Simulation summary

crystal  space group  system  method  remark  top optical phonon [cm⁻¹]
GeTi2O6  C2  -  PBE  without LO-TO splitting  927
MgSnN2  P3m1  on the lattice of MgGeN2  PBEsol  without LO-TO splitting  765
ordered Ga0.5Al0.5N  R-3m  with the lattice vectors of ScAlN2  r2SCAN  without LO-TO splitting  687
Li3Zn  Fm-3m  -  PBE  without LO-TO splitting  366
ordered Sn2.5Ge1.5C  I-4m2  -  PET-OMAD-S (machine-learned potential)  without LO-TO splitting  491
Na2MgSe2  Ibam  uniaxial [001] strain of +1.2%  PBEsol  without LO-TO splitting  350
ordered Rb0.5K0.5LaSe2  C2/m  -  PET-OMat-S+D3(BJ) (machine-learned potential)  without LO-TO splitting  166
NaRhO2  Fd-3m  -  PET-OMat-S (machine-learned potential)  without LO-TO splitting  518